Task: estimate the PET-OMAD-S (machine-learned potential) result for Cu2ZnBr4 (P-42m).
Answer: minimum optical phonon frequency ω_min at the Γ point (imaginary modes negative) 49.26 1/cm

Task: estimate the PBEsol result for CaTiCu₂ (No. 123).
Answer: bulk modulus B0 79 GPa

Q: What does LDA give for TiCuAl6 (Fm-3m)?
A: The computed band gap is 0.00 eV.

Task: estimate the BLYP result for CoSnSb (F-43m).
Answer: electronic density of states near the Fermi level (within about 0.2 eV) 0.690 states/eV per atom and ⟨vF⟩ 4.241 10⁵ m/s

Task: estimate the PBEsol+SOC result for RhPd (No. 187).
Answer: electronic density of states near the Fermi level (within about 0.2 eV) 2.043 states/eV per atom

Task: estimate the N12 result for KTlInTaSe₄ (No. 23).
Answer: bulk modulus B0 18 GPa

Q: What does r2SCANh+SOC give for HgZrF₆ (No. 148)?
A: The computed minimum direct energy gap is 5.894 eV.

Q: What does r2SCAN give for Cu₂In₄SbPSe₄ (No. 21)?
A: The formation enthalpy is -0.44 eV atom⁻¹.

Task: estimate the r2SCAN result for Sc4AlN5 (Immm).
Answer: formation enthalpy -1.97 eV atom⁻¹

Task: estimate the r2SCAN result for GaAl₂P₃ (No. 156) (ε_biax = -3.6% in the (0001) plane).
Answer: mean atomic volume 19.3 Å3/atom

Task: estimate the PBEsol result for BeMg₃Te₄ (No. 8).
Answer: computed minimum direct energy gap 2.227 eV

Task: estimate the PET-OMAD-S (machine-learned potential) result for W2RuCu (Cmmm).
Answer: mean atomic volume 14.1 Å3/atom

Task: estimate the PBEsol result for RbBrF₂ (No. 194).
Answer: formation enthalpy -1.86 eV atom⁻¹

Task: estimate the r2SCAN result for NbVMo2 (Imm2).
Answer: resistivity ρ at 300 K 7.6 μΩ-cm

Task: estimate the AK13 result for Rb₂CaCdF₆ (No. 225) (remark: doubtful).
Answer: orientationally averaged effective hole mass (harmonic average) 1.806 m₀

Q: What does MACE-MPA-0+D3(BJ) (machine-learned potential) give for LaBiInS₄Cl (No. 8)?
A: The Debye temperature from elastic constants is 270.8 K.